Hg substituting for Ag (5-fold site) in Ag6SiSO8 [I41/amd] (1 in 12) was studied in AM05 (remark: doubtful: it includes the strain energy of another functional's geometry), where its substitution energy equals 0.07 eV. Sc₄SiGe₃O₁₄ [R3̄m, #166] was studied in hybrid DFT (HSE06), where its calculated band gap equals 5.48 eV. Mg₂Zn₃O₅ [C2, #5] was studied in hybrid DFT (HSE06), where its mean distance from O to its 4 nearest neighbours equals 1.976 Å. Nb substituting for Ta in Sr2TaRuO6 [Fm-3m] (1 in 4) was studied in r2SCAN-L, where its density of states within about 0.4 eV of the Fermi level equals 0.320 states/eV per atom, its spin polarisation near the Fermi level equals -63.48 %, its net spin moment of the cell equals 3.999 μB and its largest spin moment on one atom equals 0.786 μB.